formula	system	functional	remark	classical (Franck-Condon) emission energy for radiative electron capture at charge +2 [eV]	vertical photoionisation energy for hole release from charge state +2 [eV]
β-Si₃N₄	Se(N), on the N site with 3 Si neighbours at a mean 1.73 Å, net spin 1 μB at charge +2 and 0 μB at charge +1, in a metastable form at charge +1	HISS	such values missed their lab check	5.06	1.57